OH-terminated a-MoO$_3$ (4.1 OH/nm²) as a model for molybdenum native oxide, reaction C2H3O2* + H2 → AcOH + H* at a full inhibitor layer of acetic acid (bound by AcOH + OH* → C2H3O2* + H2O; 4.1 per nm²), 1.46 nm² slab cell, gas phase at 10 Pa by transition-state theory on HSE06-D3(BJ)//r2SCAN+rVV10 (remark: r2SCAN+rVV10 missed its lab check on layers' densities and losses; an upper limit; from a constrained structure, not a true saddle; one patch of a glass that a learned potential made; the loss may only thin the layer; the reference surface relaxed to a lower form; with estimated vibrations) => log10 of the net rate per site in s⁻¹, ignoring competing reactions (150 °C) -8.4, log10 of the net rate per site in s⁻¹, ignoring competing reactions (250 °C) -6.0, log10 of the net rate per site in s⁻¹, ignoring competing reactions (350 °C) -4.4, log10 of the net rate per site in s⁻¹, ignoring competing reactions (450 °C) -3.2